wurtzite GaN [P6_3mc], B_{Ga}–F_{i} complex, charge 0, C1 but nearly Cs symmetry, local vibrational mode: the 2nd highest of 7 by r²SCAN => harmonic frequency 818 cm^-1, harmonic vibrational frequency with the defect's ¹¹B replaced by ¹⁰B 821 cm^-1
bare Cu(100), band of the antisymmetric Si-C stretch of CH3 bonded to Si (mixed with the rock of CH3 bonded to Si; 2 modes per cell) at the reacting site after the step SiMe3(NMe2) → SiMe3* + NMe2*, 1.0 nm² cell by r2SCAN+rVV10 (remark: such values missed their lab check in r2SCAN+rVV10; the product may have lower forms) => mean harmonic wavenumber weighted by IR intensity 666 cm^-1
α-cristobalite SiO2(101) with 4.9 single silanols per nm², band of the umbrella of CH3 bonded to C (one mode per cell) at the reacting site after the step O-SiMe3* + ZnEt2 → O-ZnEt* + SiMe3Et (earlier: SiMe3(NMe2) binds at O-H and loses NMe2 as HNMe2), 1.6 nm² cell by rev-vdW-DF2 (remark: such values missed their lab check in r2SCAN+rVV10; the product may have lower forms) => harmonic vibrational frequency 1368 cm^-1
hexagonal La2O3, Si_{La}–v_{O} complex, charge +1, at a 4-fold site of O, C1 but nearly Cs symmetry, local vibrational mode: the 2nd highest of 3 by HSE06 at r2SCAN's lattice (remark: its lab check passed, but had no case like this) => harmonic frequency 704 cm^-1
otherwise hydrogen-saturated 2×1 germanium (001) surface, band of the antisymmetric deformation of GeH3 bonded to Ge (4 modes per cell) at the reacting site after the step Ge2H6(g) → GeH3* + GeH3* (at the two atoms of one dimer (bare Ge and bare Ge)), slab model with a cell area of 2.6 nm² by r2SCAN+rVV10 (remark: the product may have lower forms) => mean harmonic wavenumber weighted by IR intensity 877 cm^-1, ω_harm (D in place of H) 623 cm^-1
hydroxyl-covered (0001) face of alpha-Al2O3 with 15.3 bridged OH groups/nm², band of the scissor of CH2 bonded to C and Zn (one mode per cell) at the reacting site after the step O-SiMe3* + ZnEt2 → O-ZnEt* + SiMe3Et (earlier: SiMe3(NMe2) binds at O-H and loses NMe2 as HNMe2), slab model with a cell area of 1.4 nm² by PBEsol (remark: such values missed their lab check in r2SCAN+rVV10; another conformer than in r2SCAN+rVV10; the product may have lower forms) => harmonic vibrational frequency 1387 cm^-1
β-Si3N4(0001) with NH2 and NH coverages of 6.0 and 6.0 nm⁻², band of the scissor of NH2 bonded to Si (2 modes per cell) at the reacting site after the step N-H* + Mo(NtBu)2(NMe2)2 → N-Mo(NtBu)2(NMe2)* + HNMe2, slab model with a cell area of 1.5 nm² by rev-vdW-DF2 (remark: such values missed their lab check in r2SCAN+rVV10; the product may have lower forms) => mean harmonic wavenumber weighted by IR intensity 1484 cm^-1
Si(110) surface with all other sites capped by H, band of the bend of SiH bonded to three Si (2 modes per cell) beside the reacting site before the step Si2H6(g) → SiH3* + SiH3* (at two bonded surface atoms (bare Si and bare Ge)), slab model with a cell area of 1.3 nm² by r2SCAN+rVV10 => mean harmonic wavenumber weighted by IR intensity 628 cm^-1, ω_harm (D in place of H) 470 cm^-1
adsorbate-free Rh(111), band of the symmetric Rh-C stretch of CH3 bonded to two Rh (one mode per cell) at the reacting site after the step OMe* → O* + CH3* (earlier: OMe is adsorbed alone), slab model with a cell area of 1.0 nm² by r2SCAN+rVV10 (remark: such values missed their lab check in r2SCAN+rVV10; the product may have lower forms) => harmonic vibrational frequency 442 cm^-1, ω_harm (D in place of H) 416 cm^-1
cubic Y2O3 [Ia-3], Zr_{Y}–O_{i} complex, charge -1, C1 symmetry, local vibrational mode: the 3rd highest of 3, mostly of atoms other than the defect's O by PBEsol at r2SCAN's lattice (remark: its lab check passed, but had no case like this; may lie within the host's longitudinal optical band) => harmonic frequency 604 cm^-1
saturated AlN(10-10) with one Al–NH2 bond per topmost Al and one N–H bond per topmost N, band of the Al-N stretch of NH2 bonded to Al and Mo (mixed with the wag of NH2 bonded to Al; 2 modes per cell) at the reacting site after the step N-H* + MoO2Cl2 → N-MoO2Cl* + HCl, slab model with a cell area of 0.9 nm² by PBEsol (remark: the product may have lower forms; less sure, as it couples to atoms that were held) => mean harmonic wavenumber weighted by IR intensity 626 cm^-1
hydroxyl-covered monoclinic HfO2(001) with 7.6 bridged OH groups per nm², band of the bend of OH bonded to three Hf (mixed with the bend of OH bonded to two Hf; the lower in wavenumber of 2 such; one mode per cell) at the reacting site before the step O-H* + O-HfCl3* → (O)2HfCl2* + HCl (earlier: HfCl4 binds at O-H and loses Cl as HCl; one surface proton had also moved), slab model with a cell area of 1.1 nm² by r2SCAN+rVV10 (remark: such values missed their lab check in r2SCAN+rVV10; less sure, as it couples to atoms that were held) => harmonic vibrational frequency 611 cm^-1